Calculated properties

| Formula | Space group | System | Theory | Result |
|---|---|---|---|---|
| Ni2CoCuIn2 | P3m1 | +1.5% biaxial strain in the (0001) plane | PBEsol+DMFT | largest lasting moment of a d shell in the paramagnet 0.555 μB; largest instantaneous moment of a d shell 1.463 μB; mass enhancement of the quasiparticles 1.710 |
| Co2NiPd3 | P3m1 | - | PBEsol+DMFT | largest lasting moment of a d shell in the paramagnet 1.707 μB; largest instantaneous moment of a d shell 1.942 μB; mass enhancement of the quasiparticles 3.462 |
| TiSeSN3Cl2 | P-1 | - | PBEsol+DMFT | largest lasting moment of a d shell in the paramagnet 0.068 μB; largest instantaneous moment of a d shell 1.319 μB; mass enhancement of the quasiparticles 1.035 |
| MnFe3B4 | C2/c | - | PBEsol+DMFT | largest lasting moment of a d shell in the paramagnet 1.468 μB; largest instantaneous moment of a d shell 2.319 μB |
| CrPt4Ni3 | I4/mmm | uniaxial strain ∥ [001]: -3.6% | PBEsol+DMFT | largest lasting moment of a d shell in the paramagnet 2.600 μB; largest instantaneous moment of a d shell 3.081 μB |
| TaWIr3Co3 | Amm2 | at 5 GPa | PBEsol+DMFT | largest lasting moment of a d shell in the paramagnet 0.291 μB; largest instantaneous moment of a d shell 1.484 μB; mass enhancement of the quasiparticles 1.438 |
| MgCoIrSn | F-43m | biaxially strained by +3% in the (110) plane | PBEsol+DMFT | largest lasting moment of a d shell in the paramagnet 0.513 μB; largest instantaneous moment of a d shell 1.430 μB; mass enhancement of the quasiparticles 1.953 |
| SnZrTiSe6 | Cm | - | PBEsol+DMFT | largest lasting moment of a d shell in the paramagnet 0.000 μB; largest instantaneous moment of a d shell 1.447 μB |
| Rh3Ni5 | I-4m2 | - | PBEsol+DMFT | largest lasting moment of a d shell in the paramagnet 0.268 μB; largest instantaneous moment of a d shell 1.271 μB; mass enhancement of the quasiparticles 1.685 |
| Co2B (dicobalt boride) | P63/mmc | fixed Pt2B cell | PBEsol+DMFT | largest lasting moment of a d shell in the paramagnet 0.826 μB; largest instantaneous moment of a d shell 1.626 μB; mass enhancement of the quasiparticles 2.443 |
| Fe6Co | R-3m | under an applied pressure of 1.5 GPa | PBEsol+DMFT | largest lasting moment of a d shell in the paramagnet 1.870 μB; largest instantaneous moment of a d shell 2.383 μB |
| MgMoN2 | R-3m | - | PBEsol+DMFT | largest lasting moment of a d shell in the paramagnet 0.150 μB; largest instantaneous moment of a d shell 1.707 μB; mass enhancement of the quasiparticles 1.145 |